Simulation summary

Formula	Symmetry	System	Functional	Remark	Result
CoPdGe₄	R-3m	-3% biaxial strain in (0001), no Poisson relaxation	PBEsol	-	average DOS within approximately ±0.2 eV of the Fermi level 0.323 states/eV per atom; strain energy 26.66 meV atom⁻¹; mean biaxial stress (tension positive) -9.243 GPa
CaPtSn	P4/nmm	-	HSE06	-	average DOS within approximately ±0.2 eV of the Fermi level 0.448 states/eV per atom
MgSn₂	C2/m	lattice fixed to that of InSn₂	PBEsol	-	average DOS within approximately ±0.2 eV of the Fermi level 0.553 states/eV per atom; average band velocity magnitude at EF 9.588 10⁵ m/s; intraband plasma frequency ωp (isotropic average) 8.861 eV; direction-averaged ρλ 7.974 10⁻¹⁶ Ω m²
Hf₂Ru	P-3m1	-	r2SCAN	-	average DOS within approximately ±0.2 eV of the Fermi level 1.171 states/eV per atom
ZrTiNi₂Cu₂In₂	P-4m2	-	r2SCAN	-	average DOS within approximately ±0.2 eV of the Fermi level 0.463 states/eV per atom
Mo₆AlGe	Pm-3	-	HISS	-	average DOS within approximately ±0.2 eV of the Fermi level 0.424 states/eV per atom
PdTe₂	P-3m1	-	r2SCAN+D3(BJ)	-	average DOS within approximately ±0.2 eV of the Fermi level 0.455 states/eV per atom; average band velocity magnitude at EF 7.230 10⁵ m/s
δ-AuSn	P63/mmc	+1% uniaxial strain along [0001], other dimensions held	HSE12	-	average DOS within approximately ±0.2 eV of the Fermi level 0.312 states/eV per atom; average band velocity magnitude at EF 11.94 10⁵ m/s; strain energy 0.957 meV atom⁻¹; σ (uniaxial, tension positive) 1.471 GPa
La2AuCuGe2	P-6m2	-	r2SCAN	-	average DOS within approximately ±0.2 eV of the Fermi level 0.423 states/eV per atom; intraband plasma frequency ωp (isotropic average) 1.635 eV; Drude ħω_p (ab-plane component) 1.937 eV; direction-averaged ρλ 62.87 10⁻¹⁶ Ω m²; ρ0λ within the basal plane 46.83 10⁻¹⁶ Ω m²; ρλ along the c-axis 199.7 10⁻¹⁶ Ω m²
MoS3	Imma	-	HSE06	-	average DOS within approximately ±0.2 eV of the Fermi level 0.531 states/eV per atom
TiCu₂Ga	P4/mmm	-	r2SCAN+rVV10	-	average DOS within approximately ±0.2 eV of the Fermi level 0.902 states/eV per atom; average band velocity magnitude at EF 3.400 10⁵ m/s
TiPdPtAu	I-4m2	-	r2SCAN	-	average DOS within approximately ±0.2 eV of the Fermi level 0.373 states/eV per atom; average band velocity magnitude at EF 4.994 10⁵ m/s; intraband plasma frequency ωp (isotropic average) 4.201 eV; Drude ħω_p (ab-plane component) 3.801 eV; intraband plasma energy for polarisation parallel to the c axis 4.905 eV; direction-averaged ρλ 15.49 10⁻¹⁶ Ω m²
Zr4GeSi	I422	-3% biaxial strain in the (100) plane	r2SCAN	-	average DOS within approximately ±0.2 eV of the Fermi level 0.421 states/eV per atom; strain energy 31.89 meV atom⁻¹; mean biaxial stress (tension positive) -9.045 GPa
Pd2Ni	I4/mmm	+3% uniaxial strain along [001]	HSE06	-	average DOS within approximately ±0.2 eV of the Fermi level 0.297 states/eV per atom; spin polarisation near the Fermi level -31.76 %; largest atomic spin magnetic moment 1.368 μ_B; strain energy 4.758 meV atom⁻¹; σ (uniaxial, tension positive) 3.981 GPa
Pd3Zn	Pm-3m	-	r2SCAN	-	average DOS within approximately ±0.2 eV of the Fermi level 0.987 states/eV per atom; average band velocity magnitude at EF 3.717 10⁵ m/s
B₂Al₃N₃P₂	R3m	-	BLYP	-	average DOS within approximately ±0.2 eV of the Fermi level 0.108 states/eV per atom
Ta2Ti2GeSi	P4mm	+2.25% shear strain between [110] and [001]	HISS+SOC	-	average DOS within approximately ±0.2 eV of the Fermi level 0.362 states/eV per atom; strain energy 2.121 meV atom⁻¹; shear component of the stress tensor 2.020 GPa
TiTe4	P4/mcc	-	LAK	-	average DOS within approximately ±0.2 eV of the Fermi level 0.243 states/eV per atom
LaPtGe	P6₃/mmc	-	HSE06	-	average DOS within approximately ±0.2 eV of the Fermi level 0.835 states/eV per atom
SrRhZn	P-6m2	-	vdW-DF	-	average DOS within approximately ±0.2 eV of the Fermi level 0.364 states/eV per atom; average band velocity magnitude at EF 6.661 10⁵ m/s
GaAl₃N₃As	Cm	-	PBEsol	-	average DOS within approximately ±0.2 eV of the Fermi level 0.095 states/eV per atom
MgCdPt₂In₂	P-4m2	(001)-plane biaxial strain: +2%	PBEsol	-	average DOS within approximately ±0.2 eV of the Fermi level 0.422 states/eV per atom; mean biaxial stress (tension positive) 2.339 GPa
AgZn3	I4/mmm	-	PBEsol	-	average DOS within approximately ±0.2 eV of the Fermi level 0.263 states/eV per atom; intraband plasma frequency ωp (isotropic average) 8.232 eV; Drude ħω_p (ab-plane component) 8.593 eV; intraband plasma energy for polarisation parallel to the c axis 7.456 eV; direction-averaged ρλ 9.175 10⁻¹⁶ Ω m²; ρ0λ within the basal plane 8.924 10⁻¹⁶ Ω m²
Ti₃Ge	Pm-3m	-	WC	-	average DOS within approximately ±0.2 eV of the Fermi level 1.292 states/eV per atom
Y₂ZnIn	P4/mmm	-	r2SCAN	-	average DOS within approximately ±0.2 eV of the Fermi level 0.634 states/eV per atom; average band velocity magnitude at EF 3.740 10⁵ m/s
LuScAsTe	R3m	-	HISS	-	average DOS within approximately ±0.2 eV of the Fermi level 0.406 states/eV per atom; average band velocity magnitude at EF 4.718 10⁵ m/s
TaRu₂Co	P4/mmm	-	HSE06	-	average DOS within approximately ±0.2 eV of the Fermi level 0.760 states/eV per atom; average band velocity magnitude at EF 5.237 10⁵ m/s
Cr₂SiMoC₄	P3m1	-	mBEEF	-	average DOS within approximately ±0.2 eV of the Fermi level 0.387 states/eV per atom; spin polarisation near the Fermi level 40.55 %; largest atomic spin magnetic moment 2.324 μ_B
LaTiAs₂	R-3m	-	PBEsol	-	average DOS within approximately ±0.2 eV of the Fermi level 0.614 states/eV per atom; average band velocity magnitude at EF 3.716 10⁵ m/s; polycrystalline shear modulus in the Voigt-Reuss-Hill approximation 50.02 GPa; isotropic Young's modulus in the Voigt–Reuss–Hill (VRH) scheme 127.6 GPa; elastic tensor component C11 152.4 GPa; elastic tensor component C12 49.64 GPa
WTiSi3C5	P3m1	-1.6% uniaxial strain along [11-20]	r2SCAN+D3(BJ)-ATM+SOC	doubtful: the cells may differ in a second way, such as a distortion that only some of them made, so their differences needn't come from the stated change	average DOS within approximately ±0.2 eV of the Fermi level 0.235 states/eV per atom; strain energy 1.417 meV atom⁻¹; σ (uniaxial, tension positive) -4.641 GPa
V₂TaSn	Cmcm	-	PBEsol	-	average DOS within approximately ±0.2 eV of the Fermi level 0.843 states/eV per atom
Rh₃Ag₂Sb	P-3m1	(0001)-plane biaxial strain: +2.4%	r2SCAN+SOC	-	average DOS within approximately ±0.2 eV of the Fermi level 0.860 states/eV per atom; strain energy 17.59 meV atom⁻¹; mean biaxial stress (tension positive) 7.144 GPa